| compound | symmetry | theory | result |
|---|---|---|---|
| Ca5YGe3 | Pnma | r2SCAN meta-GGA | density ρ 3.37 g/cm3; E$_{compound}$ − E$_{competing}$ phases 51 meV atom⁻¹; atomisation energy per atom 3.60 eV/atom; density of states at the Fermi level 0.26 per eV per atom |
| LiBiMg$_{7}$Sn$_{3}$O$_{16}$ | P2, No. 3 | r2SCAN meta-GGA | shear modulus of elasticity 67 GPa; Young's modulus 173 GPa |